Calculated properties

crystal, space group, method, theoretical density [g/cm^3], formation energy ΔEcp relative to the most competing phases [meV/atom]
triclinic Na8Tl7Ni8(BF4)F44, "P1, #1", hybrid DFT (HSE06), 4.88, 47